Calculated properties

Al$_2$O$_3$/GaN(0001) interface, interstitial H (charge -1; 3.3 Å into the amorphous Al2O3 from the interface at the Ga face (0001) of GaN; nearest its centre are H at 0.0 Å, Al at 1.6 Å and Al at 1.7 Å) in a stack
functional: PBEsol on HSE06 geometries
remark: atoms' shifts narrowly missed their lab check; one small model of the interface; the glass has partly ordered; includes a wider rearrangement of the stack
initial-state Al 2p XPS shift produced by the defect at a single atomic site 2.5 Å from its center: -0.15 eV
defect-induced O 1s BE shift without final-state effects (one atom 2.6 Å from the defect center, lower signed value of the 2 site types there): 0.11 eV
initial-state O 1s core-electron binding energy shift (ΔCEBE) induced by the defect on one atom lying 2.6 Å from its centre, the higher in value of 2 classes at that radius: 0.24 eV
initial-state Al 2p XPS shift produced by the defect at a single atomic site 2.8 Å from its center: -0.20 eV
defect-induced Al 2p BE shift without final-state effects (one atom 2.9 Å from the defect center, lower signed value of the 2 site types there): -0.39 eV
initial-state Al 2p core-electron binding energy shift (ΔCEBE) induced by the defect on one atom lying 2.9 Å from its centre, the higher in value of 2 classes at that radius: -0.15 eV